Within r2SCAN with HSE06 band edges, S substituting for P in Na3BP2 (space group P21/c, No. 14) (atomic position 4e: 0.0, 0.72, 0.36) is found to have a (+/0) charge transition level above the VBM of 1.45 eV and a (+/0) charge transition level below the CBM of 1.16 eV.
N substituting for O in strontium selenite (space group P21/c, No. 14) (atomic position 4e: 0.35, -0.06, 0.77) was studied in r2SCAN+rVV10 with HSE06 band edges (remark: further charges may be stable), where its (3+/2+) charge transition level above the VBM equals 0.64 eV, its (3+/2+) charge transition level below the CBM equals 5.25 eV, its (2+/0) charge transition level above the VBM equals 0.97 eV, its (2+/0) charge transition level below the CBM equals 4.92 eV, its (0/-) charge transition level above the VBM equals 2.04 eV and its (0/-) charge transition level below the CBM equals 3.85 eV.